{"compound": "Ni3CoSi8", "space_group": "Cmmm, #65", "system": "+1.5% uniaxial strain along [001]", "method": "GFN1-xTB (tight binding)", "strain energy [meV/atom]": 0.950, "uniaxial stress σ (positive in tension) [GPa]": 1.047}
{"compound": "β-tin selenide", "system": "-3% uniaxial strain along [100], other dimensions held", "method": "rev-vdW-DF2", "strain energy [meV/atom]": 6.719, "uniaxial stress σ (positive in tension) [GPa]": -2.698}
{"compound": "ordered In0.25Ga0.75Se0.75S0.25", "space_group": "P3m1, #156", "system": "+4.5% uniaxial strain along [1-100], other dimensions held", "method": "vdW-DF2", "strain energy [meV/atom]": 10.71, "uniaxial stress σ (positive in tension) [GPa]": 2.513}
{"compound": "Sr2NaSiI", "space_group": "P4mm, #99", "system": "+2% uniaxial strain along [001], other dimensions held", "method": "DFT (PBEsol)", "strain energy [meV/atom]": 1.072, "uniaxial stress σ (positive in tension) [GPa]": 0.464}
{"compound": "monoclinic AlGaO3", "system": "+1.5% biaxial strain in the (001) plane", "method": "SevenNet-l3i5 (machine-learned potential)", "strain energy [meV/atom]": 5.083, "⟨σ_∥⟩ (tension positive) [GPa]": 5.138}
{"compound": "NbZrO4", "space_group": "P-4m2, #115", "system": "-1.5% biaxial strain in the (001) plane", "method": "PET-MAD-S 1.6 (machine-learned potential)", "strain energy [meV/atom]": 8.785, "⟨σ_∥⟩ (tension positive) [GPa]": -8.778}
{"compound": "InGaO3", "space_group": "R-3", "system": "+1.6% uniaxial strain along [0001]", "method": "SevenNet-0 (machine-learned potential)", "strain energy [meV/atom]": 1.683, "uniaxial stress σ (positive in tension) [GPa]": 2.934}
{"compound": "4H-Ag", "space_group": "P63/mmc", "system": "+2.4% biaxial strain in the (0001) plane", "method": "GFN1-xTB (tight binding)", "strain energy [meV/atom]": 7.509, "⟨σ_∥⟩ (tension positive) [GPa]": 2.651}
{"compound": "Ge2BiSb3Te8", "space_group": "Pm", "system": "+2% biaxial strain in the (001) plane, other dimensions held", "method": "rev-vdW-DF2", "strain energy [meV/atom]": 6.949, "⟨σ_∥⟩ (tension positive) [GPa]": 1.715}
{"compound": "Mg2CdZnO4", "space_group": "P4/mmm", "system": "+3% biaxial strain in the (001) plane", "method": "DFT (PBEsol)", "strain energy [meV/atom]": 13.12, "⟨σ_∥⟩ (tension positive) [GPa]": 6.402}
{"compound": "ordered CsBr0.5I0.5", "space_group": "P4/mmm, #123", "system": "-1% biaxial strain in the (001) plane", "method": "DFT (PBE)", "strain energy [meV/atom]": 0.822, "⟨σ_∥⟩ (tension positive) [GPa]": -0.273}
{"compound": "anatase-type zirconia", "space_group": "I41/amd, #141", "system": "+1.5% uniaxial strain along [001]", "method": "r2SCAN meta-GGA", "strain energy [meV/atom]": 1.167, "uniaxial stress σ (positive in tension) [GPa]": 1.965}
{"compound": "ordered Sn0.5Ge0.25Si0.25O2", "space_group": "P2/m, #10", "system": "+3% biaxial strain in the (001) plane", "method": "MACE-MPA-0 (machine-learned potential)", "strain energy [meV/atom]": 18.20, "⟨σ_∥⟩ (tension positive) [GPa]": 8.948}
{"compound": "Zr3SiO8", "space_group": "P-43m, #215", "system": "+3.6% uniaxial strain along [110], other dimensions held", "method": "rigid-ion Morse (force field)", "strain energy [meV/atom]": 13.66, "uniaxial stress σ (positive in tension) [GPa]": 10.63}
{"compound": "ordered GaSe0.625S0.375", "space_group": "P3m1, #156", "system": "+1% biaxial strain in the (0001) plane", "method": "r²SCAN+D3(BJ)", "strain energy [meV/atom]": 1.918, "⟨σ_∥⟩ (tension positive) [GPa]": 1.287}
{"compound": "SnPbSTe", "space_group": "Pmm2, #25", "system": "+0.5% biaxial strain in the (001) plane", "method": "r2SCAN meta-GGA", "strain energy [meV/atom]": 0.379, "⟨σ_∥⟩ (tension positive) [GPa]": 0.407}
{"compound": "ZrS2 (zirconium disulfide)", "system": "free-standing 2D crystal, +1.5% biaxial strain in its plane", "method": "PET-OMat-S+D3(BJ) (machine-learned potential)", "strain energy [meV/atom]": 5.387, "mean normal membrane stress (tension positive) [N/m]": 1.535}
{"compound": "In2AsP", "space_group": "P-4m2", "system": "+2% uniaxial strain along [001]", "method": "DFT (PBE)", "strain energy [meV/atom]": 1.765, "uniaxial stress σ (positive in tension) [GPa]": 1.036}
{"compound": "NdLaO3", "space_group": "P3m1, #156", "system": "+1.6% biaxial strain in the (0001) plane", "method": "SevenNet-l3i5 (machine-learned potential)", "strain energy [meV/atom]": 5.609, "⟨σ_∥⟩ (tension positive) [GPa]": 3.410}
{"compound": "GeBr4", "space_group": "P21/c", "system": "+3% biaxial strain in the (001) plane", "method": "rev-vdW-DF2", "strain energy [meV/atom]": 2.365, "⟨σ_∥⟩ (tension positive) [GPa]": 0.337}
{"compound": "Zr3VC4", "space_group": "Pm-3m", "system": "-2% biaxial strain in the (110) plane", "method": "PET-OMat-S (machine-learned potential)", "strain energy [meV/atom]": 15.57, "⟨σ_∥⟩ (tension positive) [GPa]": -10.62}
{"compound": "SnO (tin monoxide)", "system": "free-standing 2D crystal, -0.5% uniaxial strain along a shortest lattice vector", "method": "DFT (PBEsol)", "strain energy [meV/atom]": -0.023, "σ_2D (uniaxial, tensile positive) [N/m]": 0.091}
{"compound": "Pb3Ge2Te5", "space_group": "R-3m, #166", "system": "+1% biaxial strain in the (10-10) plane", "method": "PET-OMat-S (machine-learned potential)", "strain energy [meV/atom]": 1.357, "⟨σ_∥⟩ (tension positive) [GPa]": 0.668}
{"compound": "FeAlF5", "space_group": "Immm", "system": "+0.75% uniaxial strain along [010]", "method": "PET-OMat-S (machine-learned potential)", "strain energy [meV/atom]": 0.252, "uniaxial stress σ (positive in tension) [GPa]": 0.902}
{"compound": "Ga2Al2P3As", "space_group": "Cm", "system": "+0.5% uniaxial strain along [001]", "method": "GFN1-xTB (tight binding)", "strain energy [meV/atom]": 0.175, "uniaxial stress σ (positive in tension) [GPa]": 0.497}
{"compound": "PtCo3Fe2", "space_group": "Cmmm, #65", "system": "-0.8% biaxial strain in the (100) plane", "method": "PET-OMat-S (machine-learned potential)", "strain energy [meV/atom]": 1.890, "⟨σ_∥⟩ (tension positive) [GPa]": -3.142}
{"compound": "ordered GeS0.5Te0.5", "space_group": "R3m, #160", "system": "+0.5% biaxial strain in the (10-10) plane", "method": "DFT (PBEsol)", "strain energy [meV/atom]": 0.192, "⟨σ_∥⟩ (tension positive) [GPa]": 0.415}
{"compound": "Ti3SrBa2O9", "space_group": "Cm, #8", "system": "+0.75% biaxial strain in the (001) plane", "method": "rigid-ion Morse (force field)", "remark": "doubtful", "strain energy [meV/atom]": 0.953, "⟨σ_∥⟩ (tension positive) [GPa]": 1.605}
{"compound": "NbP (niobium phosphide)", "space_group": "I41md, #109", "system": "-0.5% biaxial strain in the (001) plane", "method": "DFT (PBEsol)", "strain energy [meV/atom]": 0.888, "⟨σ_∥⟩ (tension positive) [GPa]": -1.746}
{"compound": "ordered Hf0.25Zr0.75Se2", "space_group": "P-3m1, #164", "system": "+0.5% biaxial strain in the (0001) plane", "method": "r²SCAN+rVV10", "strain energy [meV/atom]": 0.557, "⟨σ_∥⟩ (tension positive) [GPa]": 0.692}
{"compound": "Ga3AsSb2", "space_group": "Imm2, #44", "system": "+5.4% shear strain between [010] and [001]", "method": "MACE-MPA-0 (machine-learned potential)", "strain energy [meV/atom]": 9.471, "shearing stress (τ) [GPa]": 2.019}
{"compound": "B3Al2Sb5", "space_group": "I-4m2, #119", "system": "-1% biaxial strain in the (001) plane", "method": "DFT (PBE)", "strain energy [meV/atom]": 1.931, "⟨σ_∥⟩ (tension positive) [GPa]": -1.365}